Simulation summary

According to r2SCAN+rVV10, C₂H₄ on partially silylated alpha-cristobalite SiO₂(101) with 2.4 OSiMe3 and 2.4 OH per nm² (molecular adsorption, coverage 0.61 nm⁻²) (remark: one of several forms of this termination) has a net Bader charge of the adsorbate of 0.01 e and a vacuum level shift upon adsorption of 0.01 eV.

At the r2SCAN+SOC + Boltzmann transport with a constant mean free path level, AuLaSn (No. 186) (r²SCAN geometry) (remark: the same calculation in r2SCAN missed its lab check; its Fermi surface is small, so slight doping could change this greatly) shows a Hall carrier concentration nH at 295 K (from the magnitude of the mean RH) of 0.111 ×10²² cm⁻³ and a Hall mobility at 295 K divided by the mean free path in nm of 2.07 cm²/(V s).

At the DFT-r2SCAN level, the 30 In atoms in amorphous In-Ga-Zn oxide (In:Ga:Zn = 5:1:6) (defect-free, quenched sample 4) (remark: not checked against measurements; a learned potential made the glass) shows a σ of the initial-state In 1s CLS over atoms of 0.28 eV, a lowest initial-state In 1s core-level shift (CLS) with respect to the mean binding energy of -0.58 eV and a max. initial-state In 1s BE shift (vs. the mean of these In atoms) of 0.60 eV.

At the r2SCAN ΔSCF level, interstitial N in monoclinic HfO2 (P21/c) (charge +1, atom: Hf with 7 O at 2.05 to 2.30 Å and 1 N at 2.45 Å, 2.4 Å from the defect) (remark: such values missed their lab check, which had only other elements; the frozen core may make Hf's shifts 10 to 20% too large) shows a Hf 4f core-level binding energy shift from the defect-free crystal of 0.12 eV, an initial-state term of ΔEB(Hf 4f) (defective minus perfect crystal) of 0.19 eV and a final-state contribution to the Hf 4f core-level shift relative to the perfect crystal of -0.07 eV.

According to RPBE//rev-vdW-DF2, the reaction Al(Me-amd)Cl2* → Al(Me-amd)Cl* + Cl* on Al/Rh-terminated RhAl(110) (Me-amd: N,N'-dimethylacetamidinate) (remark: this method puts whole depositions too far uphill) has a surface reaction energy ΔE, each adsorbate in its own cell of -0.39 eV.

At the DFT-r2SCAN level, interstitial O in amorphous In-Ga-O with an In/Ga atomic ratio of 1/5 (charge 0, as a peroxide ion, with O bonded to Ga at 1.88 Å, In at 2.13 Å, and O bonded to Ga at 1.96 Å, Ga at 1.98 Å) (remark: a learned potential made the glass) shows an internuclear separation of the bonded O–O pair of 1.448 Å, a highest harmonic LVM wavenumber of the defect in a rigid host of 944 cm-1 and a Bader charge averaged over those O atoms of -0.70 e.

At the transition-state theory on r2SCAN-D4//PBE0-D3(BJ) level, the gas-phase reaction InH2Br → InH + HBr (remark: not checked against measurements) shows a log10 k_uni (s⁻¹) in the high-pressure limit at 200 °C of -3.9, a log10 k_uni (s⁻¹) in the high-pressure limit at 300 °C of -0.8 and a log10 k_uni (s⁻¹) in the high-pressure limit at 400 °C of 1.3.

At the rev-vdW-DF2//r2SCAN+rVV10 level, the reaction AsHC(CH3)3* → AsH2* + CH2C(CH3)2(g) (β-hydride elimination; the group's β H atom goes to the As atom that bore the alkyl) at the two atoms of one dimer (Ge-AsHC(CH3)3 and Ge-H) on otherwise hydrogen-covered silicon (001)-(2×1) surface with a germanium top layer (2.36 nm² slab cell) (remark: not checked against measurements; a lower path may exist; a structure isn't fully relaxed) shows a reaction barrier of 2.07 eV and an energy barrier of the reverse surface reaction, from adsorbed products of 1.17 eV.

According to LDA on r2SCAN+rVV10 geometries, La-doped 180° (110) domain wall (La on the Hf site) in the polar orthorhombic Pca2_1 phase of Hf₀.₅Zr₀.₅O₂ (with the tetragonal pattern reversed and the polar layers in register, cations ordered in planes that alternate along c, charge -1, defect at (0.5, 0.5, 0) of the non-polar parent's cell, one defect per 74 Å² of wall, wall moving with oxygen crossing the cation plane) (remark: not checked against measurements; depends on the cell's width) has a domain-wall motion barrier without the defect, for the same wall area of 0.257 eV.

According to RPBE//r2SCAN+rVV10, the etch step *NbO + *Cl → NbOCl(g) (the Nb is an adatom, and takes Cl from the terrace) on Nb(110) whose terrace holds 3.3 Cl atoms per nm² (lateral cell area of 1.23 nm²) (remark: not checked against measurements; its electronic state is in doubt) has an activation energy Ea of 0.40 eV.

At the r2SCAN+rVV10 level, an Y_Hf–V_O pair at the 180° domain wall lying in the (010) plane of the polar o-phase (Pca2₁) of HfO₂ (tetragonal distortion in antiphase across a Pbca-like boundary, polar layers not offset, net charge +1, pair at nonpolar parent coordinates (0, 0, 0) and (0.25, -0.25, -0.25), O site of coordination number 3, 53 Å² of boundary per pair) shows a minimum Y bond length at the lowest-energy domain-wall site of 2.17 Å, an Y Bader charge at the energetically favoured wall site of 2.24 e, a minimum Y bond length in the lower-energy domain of 2.17 Å and an AIM charge of Y (Bader partitioning) in the domain of lowest energy of 2.24 e.

At the DFT (LDA) level, Mg-doped polar orthorhombic ZrO₂ (Pca2₁) with Mg on 3.12% of cation sites and charge-compensating vacancies on 1.56% of O sites ((001)-oriented film at -3% epitaxial strain, biaxial, one Zr₃₁MgO₆₃ special quasirandom structure, uniform switching through the Pbcm phase, oxygen ions passing through the cation planes) (remark: not checked against measurements) shows an energy of the polarization-reversed state with respect to the starting state, for a fixed dopant arrangement of -0.1 meV per formula unit and a ½ΔP on switching, c-axis component of 65.4 μC/cm2.

At the LAK on r2SCAN geometries level, a Zn atom (bonded to 4 O; 3.00 Å from the defect) at an O vacancy holding one H (charge -1; as H on metal; the missing O was bonded to 2 Ga and 1 Zn; nearest metals Ga at 1.6 Å, Zn at 1.7 Å, Ga at 2.1 Å, Ga at 3.1 Å and Zn at 3.5 Å) in InGaZnO₄ (amorphous, quench rate = 3 K/ps) (remark: such values missed their lab check; a learned potential made the glass; it may ionize in a larger cell; metals trap two of the electrons, and in HSE06 such forms are almost never as stable as charge +1) shows a C_Q(⁶⁷Zn) of -8.5 MHz.

According to rev-vdW-DF2 with HSE06 band edges, a C_Al center in rhombohedral aluminium fluoride (each chemical potential set to the energy per atom of the pure element) (remark: not checked against measurements) has a formation energy (EF = Eg/2) of 12.93 eV and a most stable charge state with the Fermi level at midgap of 1 e.

According to DFT-PBEsol, interstitial fluorine diffusion in rutile germania (No. 136) (path: the lowest for long-range travel along one line, charge +1) (remark: a rival form or path lies close; not checked against measurements) has a pressure derivative of the migration barrier, dE_m/dP of -1.7 Å3, a biaxial strain sensitivity of the activation energy for migration, (001) plane, tension positive of 20 meV/%, a smallest signed change in migration barrier per unit tensile strain over all orientations, uniaxial stress along [100] of -6 meV/% and a max. dE_m/dε over orientations (uniaxial stress ∥ [100], tensile ε > 0) of 16 meV/%.

According to CCSD(T)//ωB97X-D3(BJ), the dissociative (e,2e) reaction of gas-phase TaFCl₂ leading to neutral TaFCl and the Cl⁺ ion (remark: not checked against measurements; a ground state's spin is unsure) has a 0 K thermochemical limit for the reaction of 17.75 eV.